a-In–Ga–Zn–O with cation ratio In:Ga:Zn = 2:1:3, O atom (bonded to 1 Ga and 2 Zn; 2.82 Å from the defect) at an O vacancy holding one H (charge +1; as H on metal; the missing O was bonded to 2 In, 1 Ga and 1 Zn; nearest metals In at 2.1 Å, In at 2.3 Å, Ga at 2.3 Å, Zn at 3.0 Å and Zn at 3.4 Å)
functional: r²SCAN
remark: not checked against measurements; a learned potential made the glass; without the cell's charged background, about 0.2 eV higher per unit of positive charge; with the core hole its sign may differ
initial-state chemical shift of the O 1s binding energy from its mean in the defect-free film: 0.25 eV
defect-induced initial-state shift in the O 1s binding energy of the same atom: 0.08 eV

clean (0001) surface of ruthenium, reaction RuCp2 → C10H9Ru* + H* (by C-H scission; RuCp2 = bis(cyclopentadienyl)ruthenium) at a full inhibitor layer of butanethiol (bound by BuSH → C4H9S* + ½ H2; 5.7 per nm²), less one molecule per cell,, in-plane cell area 1.57 nm², pressure of the gas 10 Pa
functional: transition-state theory on r²SCAN+rVV10
remark: not checked against measurements; an unconfirmed saddle; assumes that the H is carried off; with estimated vibrations
log10(r_net / s⁻¹) per site at 150 °C, competing reactions neglected: -6.2
log10(r_net / s⁻¹) per site at 250 °C, competing reactions neglected: -5.1
log10(r_net / s⁻¹) per site at 350 °C, competing reactions neglected: -4.3

polar orthorhombic (Pca21) ZrO2 with Mo on 12.5% of the cation sites and compensating vacancies on 6.25% of the cation sites, stress-free, one quasi-random Zr26Mo4O64 cell, single domain, axis 1 the long one and 3 along the polarization as counted from fluorite
functional: LDA
remark: not checked against measurements; functionals disagree widely
d33,f of a substrate-clamped film along the c axis: -4.21 pm/V

SiO2 (amorphous, OH surface density 4.1/nm²), etch step (*O)Si(OH)3 + H2O(g) → *OH + Si(OH)4(g) (H2O breaking the last Si-O back bond, with a neighbouring group of the surface as the proton's relay; once the site has reacted with 2 H2O), Si center with Si-O distances of 1.61, 1.61, 1.63 and 1.65 Å before reaction, 1.63 Å bond cleaved, 1.45 nm² simulation cell
functional: HSE06-D3(BJ)//r²SCAN+rVV10 with a CCSD(T) cluster correction
remark: r2SCAN+rVV10 missed its lab check on barriers; one patch of a glass that a learned potential made; one site of one small amorphous model; the surface is metastable, as it has a lower form
intrinsic activation barrier (referenced to the adsorbed reactants): 1.62 eV
TS energy relative to isolated reactants: 0.97 eV
reverse activation energy relative to the adsorbed products: 1.14 eV
effective activation energy Ea,eff (largest rise from any state to any subsequent state, desorption included): 1.62 eV

titanium disilicide in Fddd, interstitial oxygen atom (O(i)), other low-energy O position, CN = 2 (Si), 1.26 Å to the nearest regular Si lattice site
functional: r²SCAN
lowest of the three local vibrational mode energies of O (host atoms fixed): 33 meV
energy quantum of the second-highest of the three localised oxygen vibrations with the host held fixed: 41 meV
highest O vibrational frequency ħω in the rigid-lattice approximation: 95 meV

hydroxylated monoclinic ZrO2(-111), with 4.5 bridging OH per nm², reaction OH* + aniline → NHPh* + H2O (surface group's replacement), 1.33 nm² cell
functional: r²SCAN+rVV10
remark: not checked against measurements
pre-reaction adsorption energy, negative when bound: -1.43 eV

TiO2:Ga,H (rutile, 1 Ga_Ti + 1 H_i in 8 f.u.), minimum-energy configuration among those examined, no residual stress, sp. gr. P1, rutile parent-cell axes (a ≤ b)
functional: LDA
remark: not checked against measurements
a: 4.483 Å
b: 4.633 Å
c-axis lattice constant: 2.927 Å
formula-unit volume: 30.39 Å³
max. cell-angle deviation from 90°: 0.7 deg

gas-phase reaction e + LiH → Li⁺ + H + 2e
functional: ωB97M-V//ωB97X-D3(BJ)
remark: not checked against measurements
thermodynamic threshold (T = 0 K): 7.85 eV

zinc blende SiGe, boron-hydrogen pair (B(Ge)–H(i)), an ordered alloy, charge -1, spin 1/2, about C3v symmetry, nucleus: Si with 4 Ge at 2.39 to 2.41 Å, 3.71 Å from the atom with the most spin, mean of 3 alike
functional: HSE06
remark: this charge is never the stable one; probably depends on the cell's size
integrated spin magnetization in the atom's Voronoi volume: 0.025 electrons
spin-up minus spin-down s occupation in the atom's PAW sphere: 0.004 electrons
p-orbital spin population in the atom's PAW sphere: 0.001 electrons
d-orbital spin population in the atom's PAW sphere: 0.002 electrons

pristine tungsten (110) substrate, C atom (bonded to 2 H and 2 C; C-C 1.52 Å; one of 3 alike) of intact adsorbed HexSH, coverage 0.88 × 10¹⁴ cm⁻²
functional: r²SCAN+rVV10
remark: at best metastable, as a reacted form is lower
carbon–hydrogen bond length: 1.10 Å
Δz above the uppermost heavy atom of the adsorbate-free surface: 3.9 Å

H_Se defect in a free-standing 1T-SnSe2 monolayer
functional: dielectric-dependent range-separated hybrid r²SCAN
thermodynamically stable charge state with the Fermi level at mid-gap: 1 e
maximum stable defect charge q_max: 1 e
lower limit of the stable charge-state range: -1 e

interstitial H in amorphous In-Zn oxide (In:Zn = 1:5), mean over 16 sites with 3 Zn around the hydroxyl's O
functional: HSE06
remark: a learned potential made the glass; not checked against measurements
Ea,min (single proton hop to another O, q = +1): 0.61 eV

InGaZnO4 in the amorphous phase, Zn atom (bonded to 5 O; 3.51 Å from the defect) at an O vacancy (charge +2; the missing O was bonded to 1 In, 2 Ga and 1 Zn; nearest metals Ga at 2.3 Å, In at 2.4 Å, Ga at 2.5 Å, Ga at 2.8 Å and Zn at 2.9 Å)
functional: HSE06 on r²SCAN geometries
remark: such values missed their lab check; a learned potential made the glass; the sign means little, as η is near 1
C_Q(⁶⁷Zn): 19.8 MHz

a-In–Ga–Zn–O with cation ratio In:Ga:Zn = 1:3:2, Ga atom (bonded to 4 O; 3.95 Å from the defect) at interstitial H (charge +1; as a hydroxyl; nearest metals Ga at 2.4 Å, Zn at 2.5 Å, Ga at 2.9 Å, In at 3.0 Å and In at 3.0 Å)
functional: LAK on r²SCAN geometries
remark: such values missed their lab check; a learned potential made the glass
gallium-71 quadrupolar coupling C_Q: 17.9 MHz

silicon (100)-(2×1) surface in which every dimer carries one OH group and one hydrogen atom (OH always on the same side of the row), Mo(CO)6 adsorbed, simulation cell cross-section 1.18 nm²
functional: ωB97M-V//r²SCAN+rVV10
remark: not checked against measurements
energy of molecular adsorption, with negative values meaning bound: -0.58 eV

reaction MoCp(CO)2(NO)* + O* → Mo(cyclo[CCHCHCHCH])(CO)2(NO)* + OH* on Mo(110)
functional: harmonic transition-state theory on optB88-vdW//rev-vdW-DF2
remark: the same calculation in rev-vdW-DF2 missed its lab check on barriers; a ligand is bound by another atom than usual; a much lower path may exist; further bonds break past the saddle
log10 of the reverse rate coefficient in s⁻¹ per surface site at 300 °C, for unit coverages of the reacting species: -0.4